{"formula": "ReO3(10-10) slab", "sg": "P6/mmm", "case": "6.2 Å slab", "xc": "vdW-DF-cx", "work function [eV]": 6.4, "experimental value": "ReO3 (Pm-3m): work function 6.75 eV (film, polycrystalline)"}
{"formula": "MgZn2Cd3S2Se4", "sg": "Cm", "xc": "r²SCAN", "volume per atom [Å3/atom]": 25}
{"formula": "AuAl", "sg": "P6_3/mcm", "xc": "HSEsol", "average DOS within approximately ±0.4 eV of the Fermi level [states/eV per atom]": 0.167}
{"formula": "Ca2AlGeP", "sg": "P21/m", "case": "neutral Ge vacancy, 30-atom cell", "xc": "HSE06", "calculated energy gap between occupied and unoccupied states [eV]": 0.451}
{"formula": "Ba3IrC3N3(0001) slab", "sg": "P6_3/m", "case": "8.6 Å slab", "xc": "r2SCAN+SOC", "surface energy [J/m²]": 0.6}
{"formula": "Y3PtAuAgIn3", "sg": "P3", "case": "neutral native In interstitial (In_{i}), supercell size: 27 atoms, reference: pure elements", "xc": "r²SCAN", "energy of formation [eV]": 2.4}
{"formula": "LaBiPbSnO6", "sg": "R3", "xc": "r²SCAN", "formation enthalpy [eV/atom]": -2.0}
{"formula": "Cs3As2Cl9", "sg": "P-3m1", "case": "Ba-for-Cs substitution (BaCs) (site 2 of 2), sublattice concentration 1/6", "xc": "PBEsol+D3(BJ)", "calculated energy gap between occupied and unoccupied states [eV]": 0.577}
{"formula": "TiSi2C3(11-20) slab", "sg": "P3m1", "case": "7.8 Å slab", "xc": "LDA", "calculated E_gap [eV]": 0.5}
{"formula": "Sr6TaO8", "sg": "Fm-3m", "case": "Pb substituting for Sr, 1 in 12", "xc": "PBEsol", "ΔE_sub [eV]": 2.5}
{"formula": "Y3IrRhPtZn3", "sg": "P3", "case": "Co-for-Rh substitution (CoRh), sublattice concentration 1/6", "xc": "MACE-MPA-0 (machine-learned potential)", "ΔE_sub [eV]": 1.3}
{"formula": "Na3TeH", "sg": "P63/mmc", "case": "As substituting for Te, 1 in 6", "xc": "PBEsol+D3(BJ)", "total spin moment per cell [μB]": 0.999, "largest single-site spin moment (m_max) [μB]": 0.287}
{"formula": "NbSe2", "sg": "P63/mmc", "xc": "HSE12s", "remark": "doubtful: the cell's symmetry or starting geometry may have kept it from a lower structure", "average DOS within approximately ±0.4 eV of the Fermi level [states/eV per atom]": 0.542}
{"formula": "RbGaSbH", "sg": "P3m1", "xc": "N12", "remark": "doubtful: it includes the strain energy of another functional's geometry", "formation enthalpy [eV/atom]": -0.2}
{"formula": "InNbO4", "sg": "P2/c", "case": "Si-for-In substitution (SiIn), sublattice concentration 1/4", "xc": "r2SCAN+D3(BJ)-ATM", "ΔE_sub [eV]": 0.1}
{"formula": "YRh2Sn(10-10) slab", "sg": "P6_3/mmc", "case": "3.8 Å slab", "xc": "AM05", "remark": "doubtful: it includes the strain energy of another functional's geometry", "surface energy [J/m²]": 1.8}
{"formula": "LaPtNi3Pd", "sg": "Imma", "xc": "r²SCAN", "θD from elastic constants [K]": 320.5}
{"formula": "HfCo2NiSi5", "sg": "P3m1", "case": "neutral vacant Si site (VSi) (site 4 of 5), supercell size: 36 atoms, reference: pure elements", "xc": "r2SCAN+rVV10", "energy of formation [eV]": 2.8}
{"formula": "InAlPSb", "sg": "Cc", "xc": "LDA", "remark": "doubtful: it includes the strain energy of another functional's geometry", "formation enthalpy [eV/atom]": -0.2}
{"formula": "ordered Cd0.75Zn0.25S(11-20) slab", "sg": "R3m", "case": "6.0 Å slab", "xc": "HSE06", "E_vac − E_CBM [eV]": 3.7}
{"formula": "Zn3Se2Te", "sg": "P31m", "xc": "BEEF-vdW", "remark": "doubtful: it includes the strain energy of another functional's geometry", "formation enthalpy [eV/atom]": -0.6}
{"formula": "H2InAsO5", "sg": "P-1", "case": "Cd-for-In substitution (CdIn), sublattice concentration 1/4", "xc": "r²SCAN", "total spin moment per cell [μB]": 1, "largest single-site spin moment (m_max) [μB]": 0.449}
{"formula": "YRu2GeSi", "case": "thin film exposing the (100) face, about 8 Å thick, with nickel in place of the outermost ruthenium", "xc": "SOGGA", "work function [eV]": 4.1}
{"formula": "In4PAsSb2", "sg": "I-42m", "case": "Mg substituting for In, 1 in 16", "xc": "HSE06", "calculated max. energy gap near EF [eV]": 0.279, "calculated energy gap between occupied and unoccupied states [eV]": 0.000}
{"formula": "SnTiNb2S8", "sg": "Cm", "case": "isolated sheet, thickness of 2 layers", "xc": "rVV10", "average DOS within approximately ±0.2 eV of the Fermi level [states/eV per atom]": 0.433}
{"formula": "YAgAl4Ge2(11-20) slab", "sg": "R-3m", "case": "10.5 Å slab", "xc": "HSE06", "work function [eV]": 4.3}
{"formula": "LaRu2GeN", "sg": "Cmcm", "xc": "PET-MAD-S 1.6 (machine-learned potential)", "volume per atom [Å3/atom]": 16}
{"formula": "ordered Ga0.4Al0.6N", "sg": "Imm2", "case": "Cd-for-Ga substitution (CdGa), sublattice concentration 1/10", "xc": "r2SCAN+D3(BJ)-ATM", "total spin moment per cell [μB]": 1, "largest single-site spin moment (m_max) [μB]": 0.276}
{"formula": "ZrGaSe(100) slab", "sg": "P4/nmm", "case": "3.7 Å slab", "xc": "v2-sregTM", "work function [eV]": 4.6}
{"formula": "Hf2PbC MAX phase(11-20) slab", "case": "8.3 Å slab", "xc": "HSE12s", "work function [eV]": 3.7}
{"formula": "RuOsTe4(110) slab", "sg": "P2/m", "case": "12.8 Å slab", "xc": "SG4", "calculated E_gap [eV]": 0.4}
{"formula": "Ti4InN2S", "sg": "P-6m2", "case": "Cd-for-In substitution (CdIn), sublattice concentration 1/4", "xc": "vdW-DF3-opt1", "remark": "doubtful: it includes the strain energy of another functional's geometry", "ΔE_sub [eV]": 0.2}